DFT results

[r²SCAN] Sm2(CN2)3 (R-3c, no. 167): lattice thermal conductivity in its best direction at 300 K by the Boltzmann equation in r2SCAN = 2.75 W/(m K)
[DD-r2SCANH] Dy3Cu3Sb4 (I-43d) (remark: 4f levels left out): excess of the least direct gap over the band gap by DD-r2SCANH = 0.05 eV
[the bands' velocities (r2SCAN, with PBEsol's spin-orbit correction)] intermetallic HfTa3Ga2 (P-6m2, no. 187), spin-orbit: if heavy: plasma energy in r2SCAN, with any correction for spin-orbit coupling = 3.48 eV
[r2SCAN with the coupling to phonons] YMg4Pd (Pmma): Sommerfeld coefficient γ in r2SCAN, with any correction for spin-orbit coupling = 9.43 mJ/(mol K²)
[r2SCAN+U] MgFeGe2O6 (C2/c): calculated least direct gap = 1.30 eV, calculated band gap with spin-orbit coupling = 1.30 eV
[G0W0 from r2SCAN] nickel gallium germanide Ni4GaGe3 (Pmc21, no. 26): lifetime of electrons at 2 eV by G0W0 = 9.2 fs, inelastic mean free path of electrons at 2 eV by G0W0 = 5.6 nm, inelastic mean free path of electrons at 5 eV by G0W0 = 1.6 nm, lifetime of holes at 2 eV by G0W0 = 5.5 fs, inelastic mean free path of holes at 2 eV by G0W0 = 0.5 nm
[r²SCAN] vacancy-ordered double perovskite rubidium hexachlorostannate: shear modulus = 8 GPa, Young's modulus = 20 GPa
[r²SCAN] calcium yttrium telluride CaY2Te4 (P2/m, no. 10): density = 4.95 g/cm³, energy above competing phases = 11 meV/atom, cohesive energy = 4.52 eV/atom
[r²SCAN] intermetallic LiHfAu4 (C2/m, no. 12): formation energy = -0.52 eV per atom
[r²SCAN] Ti4AgIn (Cmmm), (010) surface: surface energy = 1.63 J/m²
[r²SCAN] intermetallic CePt3 (Pm-3m, no. 221): density = 16.90 g/cm³, energy above competing phases = -34 meV/atom, cohesive energy = 6.26 eV/atom, states at Fermi level = 0.51 per eV per atom
[r2SCAN+rVV10] bismuth indium telluride BiInTe (Pnma, no. 62): calculated band gap = 0.76 eV
[an index that was given by hand] intermetallic IrBi3 (Im-3, no. 204), gap: HSE06 (remark: with an index that was given by hand): mask's difference in best focus between two pitches = 15.6 nm, thickness for an optical density of 3 at 193 nm = 64 nm, contrast of the mask's dense lines = 93.5 %, film's refractive index n at 193 nm = 0.84, film's extinction coefficient k at 193 nm = 1.79
[r²SCAN] silver zinc gallium sulfide AgZn3GaS5 (P1, no. 1): net magnetic moment = 0.00 μB per atom
[r2SCAN+rVV10] melilite-type Sr2ZnGe2O7: density = 4.71 g/cm³, energy above competing phases = -16 meV/atom, cohesive energy = 5.21 eV/atom
[r2SCAN+rVV10] defect chalcopyrite CdAl2Te4: net magnetic moment = 0.00 μB per atom
[r²SCAN] titanium vanadium germanide TiV6Ge (Pm-3, no. 200), (201) surface plane: work function = 4.35 eV
[an independent-particle absorption spectrum (r2SCAN, shifted to HSE06's gap)] Sb2O3 (P212121): calculated height of the onset of absorption above the band gap = 0.45 eV, birefringence at 589 nm = 0.049, refractive index at 589 nm = 2.38 [experiment: Sb2O3 (valentinite): refractive index = 2.35 (at 589 nm, anisotropic crystal); Sb2O3 (valentinite, Pccn): size of the birefringence = 0.17 (single crystal)]
[HSE] Cd4ZnSe5 (I-4): calculated least direct gap = 1.66 eV, calculated band gap with spin-orbit coupling = 1.52 eV
[r2SCAN+U] LaCrPO6 (Cc): formation energy = -2.70 eV per atom
[evGW0 from r2SCAN] rubidium tin arsenide Rb2SnAs2 (Ibam, no. 72): least direct gap by evGW0 = 2.32 eV
[r²SCAN] monazite-type bismuth(III) arsenate, (111) surface plane: surface energy = 0.45 J/m²
[Boltzmann equation in r2SCAN] coesite (silicon dioxide) (C2/c, no. 15): share of the lattice thermal conductivity that is tunnelling between modes in r2SCAN at 300 K = 6.70 %, ratio of the best direction's lattice thermal conductivity to the worst's at 300 K by the Boltzmann equation in r2SCAN = 1.67, lattice thermal conductivity in its worst direction at 300 K by the Boltzmann equation in r2SCAN = 6.96 W/(m K), mean width of the phonons, as a share of their frequency, in r2SCAN at 300 K = 1.2 %, mean lattice thermal conductivity at 300 K by the Boltzmann equation in r2SCAN = 9.04 W/(m K) [experiment: SiO2 (amorphous, vitreous silica): thermal conductivity = 1.38 W/(m K) (298 K)]
[r2SCAN+rVV10] Sr3AlSb3 (Cmce): calculated band gap = 0.80 eV [experiment: band gap = 0.7 eV]